Calculated properties

r²SCAN+rVV10//rev-vdW-DF2 run on reaction Ru(cymene)(tmm)* + O* → Ru(cyclo[C(CH(CH3)2)CHCHC(CH2)CHCH])(tmm)* + OH* on Ru(0001) precovered with 5.0 O per nm², 1.59 nm² cell, cymene: p-cymene, tmm: trimethylenemethane (remark: the same calculation in rev-vdW-DF2 missed its lab check on clean surfaces' barriers) finished: reaction barrier referenced to the separately adsorbed reactants = 1.28 eV